Within r2SCAN+rVV10, Cs2AgCl3 in Immm is found to have a ΔH<sub>f</sub> of -1.7 eV per atom.
Within r2SCAN, ZrGeF<sub>6</sub> in R3 is found to have a shear modulus of 3.8 GPa and a Young modulus of 10.1 GPa.
Within optB86b-vdW, KNbBr<sub>2</sub>Cl<sub>6</sub> in P-1 (non-spin-polarized) is found to have a ρ of 2.94 g cm⁻³.
W<sub>3</sub>Mn<sub>3</sub>C in Fd-3m was studied in r2SCAN, where its current polarization (j_↑ − j_↓)/(j_↑ + j_↓) equals 5 %, its smallest principal plasma frequency equals 1.91 eV, its maximum plasma frequency over all directions equals 1.91 eV, its bulk resistivity times mean free path, ρ<sub>0λ</sub> equals 35.0 10⁻¹⁶ Ω m², its ρ × λ (best axis) equals 35.0 10⁻¹⁶ Ω m² and its resistivity–mean free path product along the least favorable axis equals 35.0 10⁻¹⁶ Ω m².
Within HSE06, CaSi(BO<sub>3</sub>)<sub>2</sub> in R-3 is found to have a calculated energy gap of 7.9 eV.
CaRh<sub>2</sub>P<sub>2</sub> in I4/mmm was studied in PBEsol, where its ΔH<sub>f</sub> equals -1.0 eV per atom.
BaGa<sub>2</sub>SiSe<sub>6</sub> in P1 was studied in r2SCAN (remark: without LO-TO splitting), where its highest phonon wavenumber at q = 0 (without LO–TO splitting) equals 435 cm⁻¹.
MgNH in P4/nmm was studied in r2SCAN, where its electron DOS mass equals 0.32 m_e, its electron effective mass in the lightest direction equals 0.29 m_e, its maximum directional electron effective mass equals 0.43 m_e, its CB to CB+1 separation ΔE at the CBM k-point equals 1.79 eV, its hole density-of-states effective mass equals 4.00 m_e and its lowest hole effective mass in any crystal direction equals 1.53 m_e.
potassium hexafluorobismuthate in P4$_{2}$/mcm was studied in r2SCAN, of the electrons alone, at long wavelengths, where its refractive index equals 1.434 and its n<sub>max</sub> − n<sub>min</sub> equals 0.006.
LiBaP in P63/mmc was studied in time-dependent LDA, where its position of the main maximum of −Im(1/ε) in TD-DFT equals 22.3 eV.
Within r2SCAN, GaSiO<sub>2</sub>(PO<sub>4</sub>) in P1 is found to have a static dielectric constant of 5.
PbB<sub>2</sub>O<sub>4</sub> in Pbcn was studied in r2SCAN, where its ΔH<sub>f</sub> equals -2.2 eV per atom. Experimentally, PbB2O4 (phase not stated) has a formation enthalpy of -372 kcal/mol (298 K).
Tl<sub>2</sub>Ca<sub>2</sub>O<sub>3</sub> in R-3m was studied in HSE06, where its mean atomic volume equals 18 Å³/atom.
Li<sub>2</sub>NiP<sub>2</sub> in P4/mbm was studied in r2SCAN, where its ρ equals 3.33 g cm⁻³, its E<sub>hull</sub> (compound itself excluded from the hull) equals -11 meV atom⁻¹, its cohesive energy E<sub>c</sub> equals 3.60 eV per atom and its N(E<sub>F</sub>) equals 0.29 per eV per atom.
Within r2SCAN, RbZnSF in P6<sub>3</sub>mc is found to have a magnetization M of 0.0 μB per atom.
Be<sub>2</sub>P<sub>2</sub>S<sub>6</sub> in C2/m was studied in r2SCAN+rVV10, where its magnetization M equals 0.0 μB per atom.
Li<sub>3</sub>P<sub>2</sub> in Immm was studied in r2SCAN, where its ΔH<sub>f</sub> equals -0.6 eV per atom.
CaB<sub>2</sub>C<sub>6</sub> in P6/mmm was studied in r2SCAN+rVV10, for the best-conducting or the mean polarisation, where its E<sub>pl</sub> of the lowest plasmon mode (best-conducting or average polarization) equals 3.47 eV.
Within an optimally tuned hybrid (PBE-based, with a spin-orbit correction), bromargyrite (AgBr) is found to have a calculated band gap indirectness (E<sub>dir</sub> − E<sub>g</sub>) from the optimally tuned hybrid of 1.71 eV.
Y<sub>9</sub>Ir<sub>7</sub> in R-3 was studied in r2SCAN, where its √⟨v_F²⟩ equals 3.87 10⁵ m/s.
Within r2SCAN, with polar phonons by Feynman's polaron, pyrite-type ZnSe2 in Pa-3 is found to have an electron large-polaron effective mass of 0.506 m_e and a large-polaron mass m<sub>pol</sub> (holes) of 0.533 m_e.
Pd<sub>3</sub>Be<sub>5</sub> in P4/mmm was studied in r2SCAN, where its magnetization M equals 0.0 μB per atom.
Within vdW-DF-cx, AuAlO<sub>2</sub> in I-4m2 is found to have a ρ of 7.74 g cm⁻³ and an E<sub>hull</sub> (compound itself excluded from the hull) of 207 meV atom⁻¹.
MoBeGe in Cmcm was studied in r2SCAN, where its E<sub>hull</sub> (compound itself excluded from the hull) equals 51 meV atom⁻¹ and its N(E<sub>F</sub>) equals 0.23 per eV per atom.